According to r2SCAN+rVV10, an antiparallel bilayer of HfS2 sliding from AbC AcB to AbC BaC stacking (at +2% biaxial strain, sites lettered from the bottom, anions in capitals) (remark: not checked against measurements) has a peak interlayer shear stress τ$_{max}$ of 247 MPa, a single-layer 2D elastic constant C$_{11}$ of 80.5 N/m and a single-layer 2D elastic constant C$_{12}$ of 11.4 N/m.

According to r2SCAN+rVV10, an antiparallel bilayer of PtSe2 on GaSe sliding from AbbA BaC to AbbA CbA stacking (sites lettered from the bottom, anions in capitals, strained to a common lattice) (remark: not checked against measurements; the shear stress is rough) has a peak interlayer shear stress (out of AbbA BaC stacking) of 303 MPa.

According to r2SCAN+rVV10, a parallel H-MoTe$_2$ homobilayer along the lateral displacement pathway from AbA BcB to AbA CaC (at +4% biaxial strain, sites lettered from the bottom, anions in capitals) (remark: not checked against measurements) has a peak interlayer shear stress τ$_{max}$ of 465 MPa, a single-layer 2D elastic constant C$_{11}$ of 68.8 N/m and a single-layer 2D elastic constant C$_{12}$ of 17.7 N/m.

At the r2SCAN+rVV10 level, a bilayer of α-In2Se3-type Ga2S3 (fourfold side up) on α-In2Se3-type Ga2S3 (fourfold side down) sliding from AbBcA BaCcB to AbBcA CbAaC stacking (sites lettered from the bottom, anions in capitals) (remark: not checked against measurements; the shear stress is rough) shows a peak interlayer shear stress τ$_{max}$ of 319 MPa.

According to DFT-LDA, a parallel-stacked heterobilayer of SnSe$_2$ on HfSe$_2$ switched from AbC AbC to AbC BcA by interlayer sliding (sites lettered from the bottom, anions in capitals, strained to a common lattice) (remark: not checked against measurements) has a peak interlayer shear stress (out of AbC AbC stacking) of 481 MPa.

According to DFT-LDA, a parallel-stacked heterobilayer of PtSe$_2$ on ZrS$_2$ switched from AbC AbC to AbC BcA by interlayer sliding (sites lettered from the bottom, anions in capitals, strained to a common lattice) (remark: not checked against measurements) has a peak interlayer shear stress (out of AbC AbC stacking) of 734 MPa.

At the optB86b-vdW level, monolayer α-In$_2$Se$_3$ (tetrahedral side down) sliding over monolayer α-In$_2$Se$_3$ (tetrahedral side up) from the AcBbA BcCaB to the AcBbA CaAbC configuration (under a vertical pressure of 0.5 GPa, sites lettered from the bottom, anions in capitals) (remark: not checked against measurements; a layer's own planes slip at some shifts, so it may keep its form only by symmetry; sensitive to the choice of valence shells) shows a peak interlayer shear stress τ$_{max}$ of 414 MPa.

At the r2SCAN+rVV10 level, an antiparallel-stacked HfSe$_2$ bilayer (interlayer sliding, AbC AcB → AbC BaC) (at -4% biaxial strain, sites lettered from the bottom, anions in capitals) (remark: not checked against measurements) shows a peak interlayer shear stress τ$_{max}$ of 260 MPa, a single-layer 2D elastic constant C$_{11}$ of 100.3 N/m and a single-layer 2D elastic constant C$_{12}$ of 24.8 N/m.

According to DFT-LDA, a bilayer of H-MoSTe (Te-Mo-S from the bottom) on WSe2 sliding from AbA BaB to AbA CbC stacking (sites lettered from the bottom, anions in capitals, strained to a common lattice) (remark: not checked against measurements) has a maximum interlayer shear traction on sliding away from AbA BaB stacking of 1028 MPa.

According to r2SCAN+rVV10, an antiparallel-stacked ZrSe$_2$ bilayer (interlayer sliding, AbC AcB → AbC BaC) (at -4% biaxial strain, sites lettered from the bottom, anions in capitals) (remark: not checked against measurements) has a peak interlayer shear stress τ$_{max}$ of 252 MPa, a single-layer 2D elastic constant C$_{11}$ of 91.8 N/m and a single-layer 2D elastic constant C$_{12}$ of 23.4 N/m.

According to r2SCAN+rVV10, a bilayer of α-In2Se3-type Ga2Se3 (fourfold side down) sliding from AbBcA BaAcB to AbBcA CbBaC stacking (sites lettered from the bottom, anions in capitals) (remark: not checked against measurements; the shear stress is rough) has a peak interlayer shear stress (out of AbBcA BaAcB stacking) of 296 MPa.

At the DFT-LDA level, a bilayer of WSSe (Se-W-S from the bottom) on MoSSe (S-Mo-Se from the bottom) sliding from AbA BcB to AbA CaC stacking (sites lettered from the bottom, anions in capitals, strained to a common lattice) (remark: not checked against measurements) shows a maximum interlayer shear traction on sliding away from AbA CaC stacking of 545 MPa.

According to r2SCAN+rVV10, bilayer BN (0° twist, sliding from Ab Bc to Ab Ca) (at -2% biaxial strain, sites lettered from the bottom, anions in capitals) (remark: not checked against measurements) has a peak interlayer shear stress τ$_{max}$ of 282 MPa, a single-layer 2D elastic constant C$_{11}$ of 345.5 N/m and a single-layer 2D elastic constant C$_{12}$ of 91.6 N/m.

At the r2SCAN+rVV10 level, parallel bilayer WS$_2$ on the sliding pathway with initial state AbA BcB and final state AbA CaC (at -4% biaxial strain, sites lettered from the bottom, anions in capitals) (remark: not checked against measurements) shows a peak interlayer shear stress τ$_{max}$ of 415 MPa, a single-layer 2D elastic constant C$_{11}$ of 212.5 N/m and a single-layer 2D elastic constant C$_{12}$ of 44.4 N/m.

According to DFT-LDA, a parallel bilayer of WS2 on MoS2 sliding from AbA BcB to AbA CaC stacking (sites lettered from the bottom, anions in capitals, strained to a common lattice) (remark: not checked against measurements) has a maximum interlayer shear traction on sliding away from AbA CaC stacking of 643 MPa.

According to DFT-LDA, a parallel bilayer of CdI2-type ZnCl2 on H-MoTe2 sliding from AbA BcA to AbA CaB stacking (sites lettered from the bottom, anions in capitals, strained to a common lattice) (remark: not checked against measurements) has a peak interlayer shear stress (out of AbA BcA stacking) of 355 MPa.